Computed values

compound & space group & theory & remark & energy of mixing ΔE$_{mix}$ (reference states: LaAlO$_3$ and BiAlO$_3$, both in space group Pm$\bar{3}$m) [meV atom⁻¹] \\
\hline
LaBiAl2O6 & P4/mmm & MACE-MPA-0 (machine-learned potential) & - & 3.174 \\
Al₄BiLa₃O₁₂ & Im3̄m & MACE-MPA-0 (machine-learned potential) & doubtful: the cell and its end members may not have kept one structure & 4.424 \\